r2SCAN meta-GGA predicts that Ba substituting for La in La2PdCu3As4 [P-4m2] (1 in 8) has a substitutional energy of 0.9 eV.